DFT results

| formula | symmetry | case | theory | remark | result |
|---|---|---|---|---|---|
| NaSCN | Pnma, #62 | - | HSE06 | - | calculated minimum direct band gap 5.44 eV |
| Y₅S₇ | C2/m, #12 | (203̄) face | r2SCAN+rVV10 | - | surface energy γ 0.93 J/m² |
| In₂GeTe | I4̄2d, #122 | (110) face | the study of adsorption in HSE06+D4 (starting from r2SCAN+rVV10's structures) | - | E_ads(H) from HSE06+D4 0.19 eV |
| Ho₃TlC | Pm3̄m, #221 | (100) face | r2SCAN+rVV10 | - | surface energy γ 1.46 J/m² |
| TiGeSi | Cmcm, #63 | (131) face | r2SCAN | on (131), O next to Ti, H to Si | energy of dissociatively adsorbed H₂O with adjacent fragments, using the r²SCAN functional -1.34 eV |
| ErNiO₃ | Pnma, #62 | (001) face, slab: large | r2SCAN | - | E_ads(H) from r2SCAN -2.756 eV |
| CaPt4Ga2 | P42/mnm | - | r2SCAN | - | crystal density 13.24 g cm⁻³; decomposition energy (negative if stable) 29 meV/atom; cohesive energy of the solid 5.18 eV/atom; DOS at the Fermi level 0.37 per eV per atom |
| Cd₃BeS₄ | I4̄2m, #121 | start: r²SCAN | GW (G0W0 from r2SCAN) | - | calculated electronic band gap 3.06 eV |